DFT results

GGA-PBEsol predicts that Ba2MnO6W [I4/mmm] (remark: not the ground state; doubtful: the moment doesn't fit the electron count, so bands are partly filled on this k-mesh) has a calculated largest Eg near the Fermi energy of 0.337 eV and a calculated ε(lowest unoccupied) − ε(highest occupied) of 0.000 eV. r²SCAN gives the (100) surface of orthogersdorffite (AsNiS) (5.6-Å-thick slab) a calculated bandgap of 0.00 eV. GGA-PBEsol gives the (100) surface of Ge2NpRh2 [I4/mmm] (4.0-Å-thick slab) (remark: doubtful: the result may have an error that comes from the set-up or the analysis) a largest on-site spin moment of 3.377 Bohr magnetons. GGA-PBEsol predicts that AgBaNaSe4Sn [I-4] has a V/N of 28.2 A^3/atom. r²SCAN gives LaNi4Sn2Y [P-6m2] a density of states within about 0.4 eV of the Fermi energy of 0.688 states/eV per atom. r²SCAN predicts that the (100) surface of LaNiP2Rh [P4/nmm] (10.2-Å-thick slab) has a surface energy σ of 1.13 J m⁻². mBJ predicts that Ag2Al2SSe3 [C2] has a median photon energy of the optical transitions of 6.670 eV. r²SCAN gives Ir4Mg [I4/m] a V/N of 14.4 A^3/atom. GGA-PBEsol gives As_{Se} (next to 3 Cr and 1 In) in CoCr4InSe8 [I-4m2] (1 out of 16) a density of states within about 0.4 eV of the Fermi energy of 0.421 states/eV per atom, an electron spin polarization in an energy window around EF of 73.40 %, a M_tot per cell of 18.67 Bohr magnetons and a largest on-site spin moment of 2.850 Bohr magnetons. HSE predicts that the (110) surface of TiV2Mo [F-43m] (4.3 Å film) has a calculated bandgap of 0.00 eV. GGA-PBEsol predicts that the (110) surface of Mg5Ag4Cu [P4/mmm] (9.1 Å film) has an electron work function of 4.03 eV. r²SCAN+SOC gives a neutral Rh vacancy (site 2 of 2) in WMoRh2 [Pmm2] (32-atom cell, from the pure elements) (remark: doubtful: it includes the strain energy of another functional's geometry) a defect formation energy of 3.38 eV. r²SCAN+D3(BJ)-ATM predicts that neutral V_{Cu} in CaCu2Sr2 [P4/mbm] (vs. pure elements, 30 atoms/cell) has a defect formation energy of 0.33 eV. GGA-PBEsol predicts that Hg3STe2 [Imm2] (remark: without LO-TO splitting) has a highest Γ-point phonon frequency of 244 cm⁻¹. GGA-PBEsol gives the (001) surface of GdS2 [P2_1/c] (15.5-Å-thick slab) a total magnetic moment per atom of 2.33 Bohr magnetons per atom. TASK gives Y2Co3Al [R-3m] a density of states within about 0.4 eV of the Fermi energy of 1.018 states/eV per atom. rVV10 predicts that an ultrathin sheet of Hf2Se8TiZr [P2/m] (layer number N = 1) has a valence band maximum below the vacuum level of 5.55 eV. r²SCAN+SOC gives Y_{La} in CoLaO3 [R-3c] (1 out of 8) a substitutional energy of 0.09 eV. r²SCAN+SOC gives the (100) surface of GeHgRb2Se4 [I-4] (15.5-Å-thick slab) (remark: doubtful: it includes the strain energy of another functional's geometry) a surface energy σ of 0.17 J m⁻². HSE predicts that the (110) surface of TaNb2Mn3 [P4/mmm] (8.6 Å film) has a calculated bandgap of 0.00 eV. BLYP gives PbS5Sr4 [I4/m] an effective mass of electrons of 0.28 m₀. r²SCAN predicts that AlIn3Ir4Rh4Zn4 [P-43m] has a V/N of 14.6 A^3/atom. GGA-PBEsol gives C3O3Rb [C2/m] a median photon energy of the optical transitions of 1.629 eV. r²SCAN gives a neutral P vacancy (site 3 of 3) in In5AlP3As3 [P1] (24-atom cell, from the pure elements) a defect formation energy of 3.04 eV.